Formula; Space group; System; Method; EA [eV]; measured
4H-SnS2; -; isolated sheet, 1 layer; PBE+D3; 5.38; SnS2 (P-3m1): electron affinity = 4.24 eV
(100)-oriented ordered Mg0.5Zn0.5O surface; #31; 9.9 Å film; DFT (PBE); 3.65; -
(110)-oriented thortveitite-type Cd2V2O7 surface; -; 16.6 Å film; DFT (PBE); 4.61; -
ordered Sn0.5Ge0.5Se2; -; isolated sheet; RPBE+D3; 5.17; -
Hg6Si2O7; C2/m; sheet, 2 layers; PBE+D3(BJ); 4.09; -
(001)-oriented baddeleyite-type HfO2 surface; -; 10.5 Å film; DFT-LDA; 3.46; HfO2 (phase not stated): electron affinity = 2.7 eV
(11-20)-oriented PbSnTe2 surface; #166; 8.9 Å film; DFT (PBE); 3.88; -
GaAlO3; R-3; (11-20) surface, 4.9 Å film; DFT (PBE); 4.62; -
(110)-oriented cubic CdSe surface; #216; 11.0 Å film; DFT (PBEsol); 4.47; CdSe (wurtzite, P63mc): electron affinity = 4.95 eV (300 K)
BiSbSeTe2; #10; isolated sheet, 1 layer; PBE+D3; 4.43; -
WTeS; #12; isolated sheet, 2 layers; rev-vdW-DF2; 3.92; -
LiSbO2; #99; isolated sheet, 3 layers; PBE0@PBE; 2.83; -
(001)-oriented t-LaNbO4 surface; -; 11.7 Å film; DFT (PBE); 2.99; -
In3PSb2; Imm2; (010) surface, 20.1 Å film; revTPSS; 4.25; -
(010)-oriented MgCdZn2O4 surface; #38; 8.0 Å film; HSEsol; 5.05; -
ordered GeS0.5Se0.5; #26; isolated sheet, 1 layer; rVV10; 3.44; -